Calculated properties

At the GGA-PBE level, ordered W₀.₂₅Mo₀.₇₅ (#166) shows a density of states within about 0.2 eV of the Fermi level of 0.570 states/eV per atom and a mean Fermi velocity of 7.550 10⁵ m/s. According to rVV10, Bi₅SbSe₂Te₇ (#156) has a lowest optical phonon at the zone centre (negative if imaginary) of 15.35 cm⁻¹. According to GFN1-xTB (tight binding), the indium gallium aluminum phosphide InGaAlP₃ (#8) (+0.5% axial strain in the [010] direction) has an energy relative to the unstrained cell of 0.151 meV/atom and a uniaxial stress, positive in tension of 0.447 GPa. At the PBEsol0 level, the indium vanadium oxide InVO₄ (#65) shows a calculated band gap of 2.73 eV. According to HSE06@PBE, Cd3SiO5 (P4/nmm) has a calculated band gap of 2.34 eV. At the GGA-PBE level, L12 SnPd₃ (#221) (remark: without LO-TO splitting) shows a highest zone-center phonon of 190 cm-1. At the PET-MAD-S 1.6 (machine-learned potential) level, CuZnS2 (P3m1) (+1% biaxial strain in the (0001) plane) shows a volume of 18.7 Å³/atom. According to TPSS, cubic perovskite MnTlF₃ (uniaxially strained by +2.25% along [001], zero transverse strain) has a magnetic moment of 0.00 μB/atom.